Q: What does DFT-PBEsol give for TlIrHfMg [F-43m]?
A: The c44 is 80.51 GPa and the ν_VRH is 0.400.